TiSi₂O₆ in C222, no. 21, cell parameters taken from GeSi₂O₆ | PBEsol | mean nearest-neighbor separation 1.619 Å | mean distance between the titanium site and the 4 closest atoms 1.773 Å